Simulation summary

At the rev-vdW-DF2 level, the band of the bend of SiH bonded to Ge and two Si (2 modes per cell) at the reacting site after the step Cl* + H* → HCl(g) (with one atom from each of two neighbouring top atoms that aren't dimerised (SiH-Cl and GeH-H); each site atom also has an outer H) on Si(001)-2×1 with all other surface sites capped by H (cell area 2.4 nm²) (remark: not checked against measurements; the product may have lower forms) shows an IR band intensity per simulation cell (electric field along the surface normal) of 0.1 km/mol.
At the PBEsol level, the band of the Si-O stretch of OH bonded to Si (mixed with the bend of OH bonded to Si; motion of the slab's own bonds; 4 modes per cell) at the reacting site before the step O-H* + HfCp(NMe2)3 → O-Hf(C5H5)(NMe2)2* + HNMe2 on α-cristobalite SiO2(101) with 4.9 single silanols per nm² (1.6 nm² cell) (remark: not checked against measurements) shows an IR band intensity per simulation cell (electric field along the surface normal) of 370 km/mol.